compound & space group & case & method & remark & electron affinity [eV] \\
\hline
monoclinic Ge5Si(001) slab & C2/m, No. 12 & 10.2 Å film, hydrogen-capped & r²SCAN & - & 3.3 \\
wurtsalt ZrZnN2(11-20) slab & - & 6.5 Å film & r2SCAN+rVV10 & - & 2.1 \\
Bi2ZnF12 & - & two-dimensional (2D) nanosheet & r²SCAN & - & 8.1 \\
rhombohedral CuLi3Cl4(11-20) slab & R3m, No. 160 & 7.6 Å film & HLE16 & - & 2.4 \\
trigonal InSnRbCl6(11-20) slab & P312, No. 149 & 14.1 Å film & MS1 & - & 3.3 \\
PtSnSe & - & (100) film, about 9 Å thick, with Ge for the outermost Sn & PBEsol & - & 4.8 \\
tetragonal zinc orthosilicate(100) slab & I-42m, No. 121 & 11.8 Å film & r²SCAN & - & 5.1 \\
orthorhombic ZnHgSSe(110) slab & P2221, No. 17 & 8.1 Å film & AM05 & - & 4.0 \\
tetragonal NbK2FrO4(100) slab & I-42m, No. 121 & 16.2 Å film & mBEEF & - & 2.2 \\
orthorhombic TaMg2N3(100) slab & Cmc21, No. 36 & 10.1 Å film & optB86b-vdW & - & 2.3 \\
monoclinic Sn4TiS5Se5 & Cm, No. 8 & two-dimensional (2D) nanosheet, 1 layer & HSE03 & - & 5.5 \\
trigonal WMnBaO6(11-20) slab & P312, No. 149 & 5.1 Å film & LDA+U & - & 5.2 \\
tetragonal ScYN2(110) slab & I41/amd, No. 141 & 13.3 Å film & HSE06 & - & 2.1 \\
hexagonal ZnKP(11-20) slab & P63/mmc, No. 194 & 10.1 Å film & HISS & - & 2.3 \\
AgCuF3 & Pnma & (001) surface, 11.0 Å film & HSE06 & doubtful & 4.7 \\
rhombohedral Al3InP3Sb(11-20) slab & R3m, No. 160 & 4.1 Å film & LDA & - & 3.9 \\